formula; symmetry; system; functional; result
Li6Ho(BO3)3; P2_1/c; missing O atom, atomic position 4e: 0.41, 0.55, 0.32; r²SCAN with HSE06 band edges; "unpaired electrons (charge +2) 0.00; unpaired electrons (charge +1) 1; unpaired electrons (charge 0) 0.00; unpaired electrons (charge -1) 1; unpaired electrons (charge -2) 0.00"
Ag2Al2Te3S; C2; Si on Al's site; DD-RSH-CAM; "transition level above valence band (+1/-1) 1.81 eV; transition level below conduction band (+1/-1) 0.73 eV"
C8H11NO7; P-1; (10-1)-oriented surface, H termination above H2O, from the bulk band edges; r²SCAN+rVV10; electron affinity 3.40 eV
Ca2SiF8; C2/m; (110)-oriented surface, F termination above F and Si, from the bulk band edges; r²SCAN; electron affinity 2.17 eV